compound  case  functional  remark  Bader charge of O (ground state) [e]
fluorinated (001) surface of monoclinic HfO2 with a bridging F coverage of 7.6 nm⁻²  O atom (bonded to C) of intact adsorbed CO, adsorbate coverage of 0.95 per nm²  r2SCAN on r2SCAN+rVV10 geometries  one of several forms of this termination; the surface is metastable, as it has a lower form  -1.10